DFT results

amorphous SiO2 with 4.1 OH per nm², reaction C6H15OSi* + H* → C6H16OSi at a full inhibitor layer of butyl(dimethylamino)dimethylsilane (bound by SiMe2(nBu)(NMe2) + H* → SiC6H15* + C2H7N; 2.1 per nm²), 1.45 nm² cell / transition-state theory on ωB97M-V//r²SCAN+rVV10 (remark: r2SCAN+rVV10 missed its lab check on layers' densities and losses; one patch of a glass that a learned potential made; the slab has a lower form; with estimated vibrations) / Arrhenius-form activation energy for release of the gaseous product from the surface at 250 °C: 0.96 eV / log10 of the first-order rate constant for desorption of the gaseous product in s⁻¹ at 250 °C: 8.6
a-Si3N4 with 4.3 NH2/nm² and 4.3 NH/nm², reaction Ru(tmm)(CO)3 → Ru(tmm)(CO)2* + CO (Ru(tmm)(CO)3 = tricarbonyl(trimethylenemethane)ruthenium) at a full inhibitor layer of hexafluoroacetylacetone (enol) (bound by Hhfac + NH2* → C5HO2F6* + NH3; 1.7 per nm²), less one molecule per cell,, 1.16 nm² supercell, gas pressure 10 Pa / transition-state theory on optB88-vdW//r²SCAN+rVV10 (remark: not checked against measurements; its edge-sharing tetrahedra may be unusually reactive; one patch of a glass that a learned potential made; the slab has a lower form; with estimated vibrations) / Arrhenius-form activation energy for release of the gaseous product from the surface at 250 °C: 0.21 eV / log10 of the first-order rate constant for desorption of the gaseous product in s⁻¹ at 250 °C: 12.2